DFT results

Within LAK ΔSCF on r2SCAN geometries, the O atom (of those within 4 Å) whose 1s level changes most at an O vacancy (charge +2) in amorphous multicomponent oxide with In, Ga and Zn cations in a mole ratio of 1:1:2 (remark: not checked against measurements; a learned potential made the glass; without the cell's charged background, about 0.2 eV higher per unit of positive charge; some sites aren't minima in HSE06; most sites include a lasting rearrangement of the glass) is found to have an O 1s core-level shift (CLS) averaged over the 3 sites with 1 In, 1 Ga and 1 Zn as bonded neighbours, referenced to the mean O binding energy in the defect-free film of 0.57 eV. An O atom (bonded to 3 In; 3.10 Å from the defect) at an O vacancy holding one H (charge +1; as H on metal; the missing O was bonded to 1 In, 1 Ga and 1 Zn; nearest metals Ga at 1.7 Å, In at 2.3 Å, Zn at 2.4 Å, In at 3.3 Å and Zn at 3.3 Å) in amorphous multicomponent oxide with In, Ga and Zn cations in a mole ratio of 2:1:2 was studied in LAK on r2SCAN geometries (remark: such values missed their lab check; a learned potential made the glass), where its ¹⁷O quadrupole coupling constant (C_Q) equals 3.91 MHz. Within HSE06 ΔSCF on r2SCAN geometries, a Ga atom (neighbours O at 1.81, 1.82, 1.84 and 1.86 Å; nearest metal Ga at 3.12 Å) in Ga-Zn-O in the amorphous phase (Ga:Zn at. ratio 2:1) (pristine, quenched model 8) (remark: not checked against measurements; a learned potential made the glass) is found to have a Ga 2p BE shift vs. mean Ga BE of the defect-free film of 0.02 eV. Co substituting for W at the (114)[1-10] symmetric tilt grain boundary in C11b WSi2 (one solute atom per 0.82 nm²) was studied in r²SCAN (remark: not checked against measurements), where its ΔW_sep per solute atom (Rice-Wang), solute at the most stable site of either fracture surface, negative for embrittlement equals -0.28 eV, its ΔW_sep (solute at its lowest-energy fracture-surface site) equals -0.05 J m⁻² and its surface segregation energy from a substitutional site in bulk WSi2, solute at its most stable site on either fracture surface (negative if bound) equals -2.09 eV. Ga on Ti's site next to interstitial H in rutile TiO2 (P42/mnm) (charge 0, atom: Ga with 6 O at 1.94 to 2.03 Å, part of the defect) was studied in HSE06 ΔSCF on r2SCAN geometries (remark: such values missed their lab check, which had only other elements), where its Ga 2p core-level shift with respect to Ga_Ti in the -1 charge state equals 0.10 eV. Within r²SCAN, Pt on Al's site in IrAl (Pm-3m) is found to have a net Bader charge of platinum of -0.57 e, a magnetic moment on the Pt atom of 0 Bohr magnetons, a relaxation volume of 4.7 Å^3, a minimum Pt-Ir distance of 2.69 Å and a minimum Pt-Al distance of 2.94 Å. Interstitial Si in InAl3P4 (P-43m) (an ordered alloy) was studied in HSE (remark: a lower state may be missing; the guest may have taken a host atom's site; a charge may not be stable; the host's gap may be too narrow; this method missed its lab check), where its (0/2-) thermodynamic transition level above the valence band edge equals 2.34 eV and its (0/2-) thermodynamic transition level below the conduction band edge equals 0.06 eV. The recoil ejection of N from the surface of initially bare Cu(111), then modified (added N: 6.1 per nm²) (kick along the outward normal to the N atom, which has 4 N-Cu bonds to the surface and lies 0.16 Å below the highest atom, 0.66 nm² cell at 0 K, one trajectory after a recoil of 6.124 eV) was studied in r2SCAN molecular dynamics, where its peak retarding force on the recoiling nitrogen atom equals 3.98 eV/Å, its outward z-displacement of N at max. force equals 0.89 Å, its trajectory angle to the surface normal upon detachment of the nitrogen equals 28 degrees, its E_kin,∥(N) on clearing the surface equals 0.08 eV, its instantaneous kinetic energy of the substrate atoms as the N breaks clear equals 0.27 eV and its Δr_max of the slab atoms as the ejected N comes clear equals 0.49 Å. the reaction Cu(cyclo[CCH2CH2CHCHCH2CH2CH])(hfac)* → Cu(hfac)* + cyclo[CCH2CH2CHCHCH2CH2CH]* on Al/Cu-terminated θ-CuAl2(101) (hfac: hexafluoroacetylacetonate) was studied in harmonic transition-state theory on optB88-vdW//rev-vdW-DF2 (remark: the same calculation in rev-vdW-DF2 missed its lab check on barriers; the saddle has no imaginary mode on a rigid slab; the barrier may be too low, as DFT didn't follow the whole path), where its base-10 logarithm of the forward reaction rate constant in s⁻¹ at 200 °C equals 9.4, its base-10 logarithm of the forward reaction rate constant in s⁻¹ at 300 °C equals 10.0, its base-10 logarithm of the forward reaction rate constant in s⁻¹ at 400 °C equals 10.4 and its base-10 logarithm of the per-site reverse rate constant in s⁻¹ at 300 °C and unit coverages equals 5.2. wurtzite ZnO:Li (4.17% of cation sites) with compensating O vacancies (2.08% of O sites) (zero stress, one Zn46Li2O47 SQS supercell, coherent switching path through the planar layered-hexagonal structure) was studied in GGA-PBEsol (remark: not checked against measurements), where its ferroelectric switching barrier equals 101.8 meV per formula unit, its ΔE between final and initial polarization states, E_final − E_initial, with dopants kept on their original sites equals 0.2 meV per formula unit and its spontaneous polarization P_s (half the switched charge along c) equals 82.7 μC/cm2. Within rev-vdW-DF2, the reaction Ru(CH3)Cp(CO)2* → Ru(cyclo[CCHCHCHCH])(CH3)(CO)2* + H* on Ru(0001) precovered with 10.1 H per nm² (slab cell with a surface area of 1.59 nm²) (remark: the search may have missed a lower arrangement of the layer) is found to have a C-H separation at the saddle point for the dissociating bond of 1.49 Å, an absolute value of the transition-state imaginary frequency, frozen slab of 857 cm-1, a Bader charge on the adsorbate in the transition state (net) of -0.98 e and a ZPE correction to the forward barrier of -0.19 eV. Within r²SCAN, Ge impurity in TaN (No. 187) (Δμ_i ≤ 0 and vacancy E_f ≥ 0 as the only bounds on the rich limits, no limits from other compounds) (remark: not checked against measurements) is found to have a Ta-rich equilibrium activation enthalpy of interstitial diffusion, with its most stable site as the zero of energy of 9.58 eV and a N-rich equilibrium activation enthalpy of interstitial diffusion, with its most stable site as the zero of energy of 11.76 eV. Within transition-state theory on HSE06-D3(BJ)//r2SCAN+rVV10, the reaction H2O(g) → OH* + H* (dissociative adsorption; OH goes to the Ga atom and H to the P atom) at the two atoms of one dimer (bare Ga and bare P) on clean mixed-dimer GaP(001)-2×4 (A_cell = 2.36 nm²) (remark: r2SCAN+rVV10 missed its lab check on barriers) is found to have a log10(r/s⁻¹) per free site from the gas at 1 Torr and 400 °C of 1.3, a log10(r/s⁻¹) per free site from the gas at 1 Torr and 550 °C of 1.6, a log10(r/s⁻¹) per free site from the gas at 1 Torr and 700 °C of 1.8, a log10 k for the surface reaction of the adsorbed reactant (k in s⁻¹, 400 °C) of 7.1, a log10 k for the surface reaction of the adsorbed reactant (k in s⁻¹, 550 °C) of 7.9 and a log10 k for the surface reaction of the adsorbed reactant (k in s⁻¹, 700 °C) of 8.5. scission of the silicon–oxygen bond of Si(OH)3-OB(OH)2, a cluster model of borosilicate glass, by HF2⁻ accompanied by NH4⁺ in water (reactants plus 3 explicit H2O, preformed etchant complex conc. 1 M, associative mechanism) was studied in LC-ωPBE-D3(BJ)/SMD//B3LYP-D4 (remark: this method missed its lab check; the change with temperature is unreliable), where its log₁₀(k_TST/s⁻¹) per bond (80 °C, [preassociated etchant] = 1 M) equals 4.8. Within HSE06+D3(BJ), an S vacancy near the interface of amorphous Al2O3 on monolayer MoS2 (1.5 Å into the monolayer MoS2 from interface 1) (remark: one site in one model; shallow levels aren't counted; a broken-symmetry spin state) is found to have a stable charge q (E_F at the ML MoS2 VBM) of 1 e and a ground-state defect charge q with ε_F at the monolayer MoS2 conduction-band minimum of -2 e. An O atom (neighbours In at 2.09 Å (which has 6 O), In at 2.12 Å (6 O), In at 2.12 Å (6 O)) in In-Zn-O in the amorphous phase (In:Zn at. ratio 2:1) (sample 7, generated by quenching, no defect introduced, smeared by 1 eV, energy axis anchored to the peak position measured for ZnO) was studied in r2SCAN with half a core hole (remark: not checked against measurements; a learned potential made the glass), where its X-ray absorption cross-section σ at O K-edge peak 1 of 2 equals 1.24 Mb and its absolute height of the 2nd of 2 peaks in the oxygen K-edge absorption spectrum equals 1.08 Mb. Within rev-vdW-DF2, H2O_ads + O_ads → 2 OH_ads on the (100) surface of rhodium (remark: the saddle is mainly another motion than the bond's breaking) is found to have an O-H separation at the saddle point for the dissociating bond of 1.03 Å, a H-O separation at the saddle point for the nascent bond of 1.56 Å, an absolute value of the transition-state imaginary frequency, frozen slab of 78 cm-1, a Bader charge on the adsorbate in the transition state (net) of -0.76 e and a ZPE correction to the forward barrier of 0.02 eV. Within LDA, perovskite (SrZrO3)_8 containing 1 Zr-site Nb and 1 O-site N (lowest-energy config. found, stress = 0, SG P1, pseudocubic a ≤ b ≤ c) (remark: the same calculation in r2SCAN+rVV10 missed its lab check; the cell is polar, so this may be a frozen ferroelectric's response) is found to have a wavenumber of the soft transverse optical phonon polarised along a of 118 cm-1, a soft TO mode frequency for E ∥ b of 200 cm-1, a frequency of the soft mode polarized along c of 213 cm-1, a Δε_soft/ε_ion along a of 0.13, a relative contribution of the soft mode to the lattice dielectric constant along b of 0.12 and a c-axis soft-mode contribution normalized to the c-axis ionic dielectric constant of 0.12. A C atom (bonded to 2 H and O, and to O of the surface) of intact adsorbed HCHO on clean (0001)-oriented α-Al2O3 surface (adsorbate coverage of 0.73 per nm²) was studied in PBEsol ΔSCF on r2SCAN+rVV10 geometries (remark: not checked against measurements), where its ΔBE(C 1s) vs. C bonded to 2 H and O in HCHO(g) equals -2.37 eV. CH2C(O)CCHCHC(a) → CHC(O)CCHCHC(a) + H(a) on the Pt(111) facet was studied in rev-vdW-DF2, where its C-H separation at the saddle point for the dissociating bond equals 1.52 Å, its absolute value of the transition-state imaginary frequency, frozen slab equals 748 cm-1, its Bader charge on the adsorbate in the transition state (net) equals -0.27 e and its ZPE correction to the forward barrier equals -0.14 eV. Within PBEsol on r2SCAN geometries, Be_Mo in a-MoN (site average) (remark: not checked against measurements; a learned potential made the glass; some hops differ from the host atom's; only 1 site gave a value; sites were chosen for an easy hop of the host's atom) is found to have a binding energy with an adjacent molybdenum vacancy, positive when binding is favorable of 0.64 eV and an E_a(vacancy hop) − E_a(Mo self-hop), from barrier difference minus vacancy binding of -0.99 eV. Within HSE, an O atom (bonded to 2 Ge at 1.74 to 1.77 Å with an angle of 129°; 4.2 Å from the defect's centre; at the interface) at a Ge dangling bond (backed by three Ge) (charge -1; 1.1 Å into the Ge from the interface) in a stack of GeO2/Ge(001) stack (remark: one small model of the interface) is found to have a ground-state intrinsic atomic orbital (IAO) charge on the oxygen atom of -0.83 e. Within ωB97M-V/SMD//B3LYP-D4, the second transition state in the aqueous cleavage of the Ge-Ge bond of Ge(GeH3)2(OH)-GeH3 (a cluster model of germanium) by HF2⁻ with NH4⁺ (3 further explicit waters, etchant at 1 mol/L, its parts already together, direct path with no adduct; at this point: 2 H transfers) is found to have a q_IAO(central Ge) of 0.91 e and a q_IAO(leaving Ge) of -0.24 e. The etch step (*N)2(*NH)Si(OH) + HF(g) + NH3(g) → (*N)2(*NH)SiF + H2O(g) + NH3(g) (HF replacing OH, with NH3 as the proton's relay) on (0001) face of beta-Si3N4 carrying 6.0 OH and 6.0 NH groups per square nanometer (A_cell = 1.50 nm²) was studied in r2SCAN+rVV10 (remark: a proton is already shared or passed in the adsorbed state; the surface is metastable, as it has a lower form), where its ZPE contribution to E_coads of both molecules before reaction equals 0.18 eV. Sc_Al in InAlP2 (No. 115) was studied in r2SCAN with HSE06 band edges, where its sole stable charge state equals 0.00 e. Within r²SCAN, a Si_Al-B_Al pair in AlN (charge +1, C1 symmetry, atom: the defect's B, with 3 N as neighbours) is found to have an on-site force constant along the stiffest axis (all other atoms fixed) of 24.6 eV/Å², a middle eigenvalue of the on-site force-constant matrix with all other atoms held fixed of 24.4 eV/Å² and an on-site force constant along the softest direction (all other atoms fixed) of 11.5 eV/Å². Within PBEsol at r2SCAN's lattice, a B_C-Al_C pair in cubic diamond (C) (charge +1, nearly C3v symmetry, local vibrational mode: the highest of 2) is found to have a harmonic vibrational frequency of 1354 cm-1. A Si atom (bonded to 2 Cl, and to O of the surface) of intact adsorbed SiCl2 on hydroxylated (-111) surface of monoclinic HfO2 with 2.3 terminal and 2.3 bridging OH groups per nm² (adsorbate coverage of 0.76 per nm²) was studied in r2SCAN ΔSCF on r2SCAN+rVV10 geometries (remark: not checked against measurements; at best metastable, as a reacted form is lower), where its ΔBE(Si 2p3/2) vs. gas-phase SiCl2 (reference Si bonded to 2 Cl) equals -2.55 eV, its Si 2p3/2 initial-state shift vs. Si bound to 2 Cl in SiCl2(g) equals -1.18 eV and its final-state contribution to the Si 2p3/2 core-level shift relative to Si bonded to 2 Cl in gas-phase SiCl2 equals -1.37 eV. the C_O defect in an a-HfO2/a-SiO2 stack between TiN(001) electrodes with 1.7 surplus O/nm² (in the electrode's outer plane at interface 2 (with the amorphous SiO2), at a site bonded to 1 Si + 1 Ti, 8.6×10¹³ per cm²) was studied in HSE (remark: one site in one model; the defect moves or rebonds away from this site), where its Bader charge of the C atom equals -0.97 e. Within DD-RSH-CAM, As_i in MgZn7Se8 (No. 216) (alloy with ordered site occupancies) (remark: a lower state may be missing; the guest may have taken a host atom's site; a further charge may be stable; this method missed its lab check) is found to have a max. stable charge state q of 3 e. Within r²SCAN, a Si dangling bond backed by two O and one Si near the SiO2/Si(111) interface (1.4 Å into the amorphous SiO2 from interface 1, total charge 0, reaction: Si-H + HF → Si-F + H2) (remark: one path at one site in one model; not checked against measurements) is found to have a ΔE‡ (forward) of 0.98 eV. Br* on Al/Sc-terminated Al3Sc(111) bearing 8.6 Br* per nm² (slab cell with a surface area of 1.16 nm²) was studied in RPBE//rev-vdW-DF2 (remark: the same calculation in rev-vdW-DF2 missed its lab check on clean surfaces), where its adsorption energy E_ads (negative = bound) equals -1.18 eV and its coverage-induced change in adsorption energy from the clean surface (positive if weaker) equals 1.85 eV.